SevenNet-l3i5+D3(BJ) (machine-learned potential) gives AgNa2I3 (space group Immm, No. 71) a bulk modulus of 25 GPa.
rVV10 predicts that Bi2OSe2 (space group C2/m, No. 12) has a bulk modulus of 29 GPa.
DFT (PBEsol) gives Pt3Sr2Ge (space group R-3m, No. 166) a bulk modulus of 116 GPa.
DFT (PBEsol) gives B4PAsSb2 (space group Pmm2, No. 25) a bulk modulus of 126 GPa.
DFT (LDA) predicts that CdAt2 (space group P4_2/nmc, No. 137) has a bulk modulus of 17 GPa.
PET-OMat-S+D3(BJ) (machine-learned potential) gives Zn5Cd2MgTe8 (space group P3m1, No. 156) a bulk modulus of 43 GPa.
PET-MAD-S 1.6 (machine-learned potential) gives TiNbIr6 (space group P4/mmm) a bulk modulus of 272 GPa.
MACE-MPA-0 (machine-learned potential) gives Cs3TeO4Cl (space group P-43m, No. 215) a bulk modulus of 12 GPa.
DFT (PBEsol) predicts that NiRuCaSi2 (space group I-4m2, No. 119) has a bulk modulus of 128 GPa.
PET-OMAD-S+D3(BJ) (machine-learned potential) predicts that Al2SSe2 (space group I4_1md, No. 109) has a bulk modulus of 30 GPa.
SevenNet-0 (machine-learned potential) predicts that InBa2O4 (space group I4/mmm, No. 139) has a bulk modulus of 84 GPa.
DFT (PBEsol) gives ordered W0.125Mo0.875 (space group I4/mmm, No. 139) a bulk modulus of 285 GPa.
PET-OMat-S (machine-learned potential) gives SrMgAuSi2 (space group I-4m2) a bulk modulus of 67 GPa.
DFT (PBEsol) gives Al2Ga2InN5 (space group I-4m2, No. 119) a bulk modulus of 181 GPa.
PET-OMat-S (machine-learned potential) gives NiAgP (space group I4/mmm, No. 139) a bulk modulus of 110 GPa.
PET-OMAD-S (machine-learned potential) gives VSi (space group P2_13, No. 198) a bulk modulus of 178 GPa.
PET-OMAD-S (machine-learned potential) predicts that SrCa2P2 (space group P-3m1) has a bulk modulus of 41 GPa.
PET-MAD-S 1.6 (machine-learned potential) predicts that GaPtLaZn2 (space group I4mm, No. 107) has a bulk modulus of 92 GPa.
DFT (PBEsol) gives Sn3Rh2IrMn3Ti3 (space group Imm2, No. 44) a bulk modulus of 209 GPa.
DFT (r2SCAN) predicts that ZnFe6Si (space group P4/mmm, No. 123) (remark: doubtful: it relaxed to a cell whose proportions differ from the given one's by over 8%) has a bulk modulus of 176 GPa.
PET-OMAD-S (machine-learned potential) gives NbTiC2 (space group P-6m2, No. 187) a bulk modulus of 212 GPa.
DFT (r2SCAN) predicts that Mo2RhCu (space group Pmmm) has a bulk modulus of 254 GPa.
PET-OMat-S (machine-learned potential) predicts that InGa2BAs3P (space group Cm) has a bulk modulus of 66 GPa.
PET-OMat-S (machine-learned potential) predicts that Sr9PN5 (space group Cm) has a bulk modulus of 39 GPa.
hybrid DFT (HSE06) gives Ga2ZnAuLa (space group I-4m2, No. 119) a bulk modulus of 87 GPa.
hybrid DFT (HSE06) gives SnHf3H (space group Pm-3m, No. 221) a bulk modulus of 126 GPa.
DFT (r2SCAN) gives AlB (space group R-3m, No. 166) a bulk modulus of 150 GPa.
DFT (PBEsol) predicts that Ga2VTa (space group Amm2, No. 38) has a bulk modulus of 167 GPa.
SevenNet-0 (machine-learned potential) predicts that Mo2Nb (space group Fd-3m, No. 227) has a bulk modulus of 192 GPa.
MACE-MPA-0 (machine-learned potential) gives Al2Ta2Ti (space group P4/mbm, No. 127) a bulk modulus of 191 GPa.
PET-MAD-S 1.6 (machine-learned potential) predicts that CuZrHf (space group I4mm, No. 107) has a bulk modulus of 104 GPa.
DFT (PBEsol) gives ZnAl2Se2S2 (space group P2) a bulk modulus of 52 GPa.